crystal & symmetry & case & theory & remark & result \\
\hline
MnSiO$_4$ & Cmmm, #65 & neutral vacant silicon site (Va$_\text{Si}$), supercell size: 36 atoms & LDA & - & net magnetic moment of the simulation cell (spin only) 0.000 Bohr magnetons; highest spin moment of any atom 2.255 Bohr magnetons \\
WGeSi & I4mm, #107 & (110) surface, slab thickness = 11.5 Å & rev-vdW-DF2 & doubtful: it includes the strain energy of another functional's geometry & E$_{surf}$ 2.20 J/m2 \\